{"compound": "rhombohedral La2IrTe", "space_group": "R-3m", "method": "r²SCAN+rVV10", "nearest neighbours (La–Ir) [Å]": 2.93, "nearest neighbours (La–Te) [Å]": 3.31}